RhCl(CO)2(ads) → RhCl(CO)(ads) + CO(ads) on Si-covered Rh(111), initial Si coverage 9.9 atoms nm⁻², A = 1.01 nm² | harmonic transition-state theory on r2SCAN+rVV10//rev-vdW-DF2 (remark: the same calculation in rev-vdW-DF2 missed its lab check on clean surfaces' barriers; the slab's lower magnetic state isn't used; may be too fast, as any rise to the separated fragments isn't counted) | reactive sticking coefficient at 300 °C (log10): 0.0